We ran PBEsol on a neutral vanadium vacancy defect in Ta2VO6 (No. 12) (periodic cell with 36 atoms) (remark: doubtful: the cell isn't fully relaxed) and found that its total spin moment per cell is 7 Bohr magnetons and its largest on-site spin moment is 1.797 Bohr magnetons.
We ran HISS on a substitutional magnesium impurity at the lithium site in a sheet of Li2PdI6 (1 of 8 replaced) and found that its total spin moment per cell is 1 Bohr magnetons.
We ran r2SCAN on a neutral bromine vacancy defect (site 1 of 2) in Na2PbMnBr6 (No. 146) (periodic cell with 30 atoms) and found that its total spin moment per cell is 14 Bohr magnetons and its largest on-site spin moment is 4.609 Bohr magnetons.
When Mn substituting for Cd in stannite Cu2CdGeSe4 (I-42m) (1 in 4) is calculated with r2SCAN, the total spin moment per cell is 5 Bohr magnetons and the largest on-site spin moment is 4.430 Bohr magnetons.
We ran LDA on neutral interstitial nitrogen in ZrI3 (No. 162) (periodic cell with 24 atoms) (remark: doubtful: the moment doesn't fit the electron count, so bands are partly filled on this k-mesh) and found that its total spin moment per cell is 0.750 Bohr magnetons and its largest on-site spin moment is 0.066 Bohr magnetons.
We ran HSE06 on Sr substituting for K (site 1 of 2) in K3LaBr6 (R-3) (1 in 12) (remark: doubtful) and found that its total spin moment per cell is 1 Bohr magnetons.
When a neutral sulfur-on-bromine antisite in ScBi2S4Br (No. 12) (periodic cell with 48 atoms) is calculated with PBEsol (remark: doubtful: it relaxed to a cell whose proportions differ from the given one's by over 8%), the total spin moment per cell is 1 Bohr magnetons and the largest on-site spin moment is 0.636 Bohr magnetons.
We ran optB86b-vdW on a substitutional antimony impurity at the tellurium site (next to 4 Cd) in Mg3Cd3Se4Te2 (No. 156) (1 of 8 replaced) (remark: doubtful: the moment doesn't fit the electron count, so bands are partly filled on this k-mesh) and found that its total spin moment per cell is 0.556 Bohr magnetons and its largest on-site spin moment is 0.118 Bohr magnetons.
We ran N12 on a neutral sulfur vacancy defect in Zr3SSe5 (No. 156) (periodic cell with 36 atoms) (remark: doubtful: the moment doesn't fit the electron count, so bands are partly filled on this k-mesh) and found that its total spin moment per cell is 0.556 Bohr magnetons and its largest on-site spin moment is 0.057 Bohr magnetons.
When Si substituting for P in SrTiP2O8 (C2/c) (1 in 8) is calculated with PBEsol, the total spin moment per cell is 0.987 Bohr magnetons and the largest on-site spin moment is 0.269 Bohr magnetons.
When a substitutional cesium impurity at the rubidium site in Rb2VCl4Br2 (No. 139) (1 of 8 replaced) is calculated with HSE06, the total spin moment per cell is 4 Bohr magnetons and the largest on-site spin moment is 1.006 Bohr magnetons.
We ran r2SCAN on a substitutional niobium impurity at the sulfur site in tavorite LiFeSO4F (1 of 4 replaced) (remark: doubtful) and found that its total spin moment per cell is 0.159 Bohr magnetons and its largest on-site spin moment is 3.688 Bohr magnetons.